Compound	Space group	Theory	Remark	Enthalpy of mixing ΔH$_{mix}$ from the Cmcm end members ZrSi and ZrGe [meV per atom]
Zr$_{3}$SiGe$_{2}$	C2/c	mBEEF	doubtful: it includes the strain energy of another functional's geometry	8.311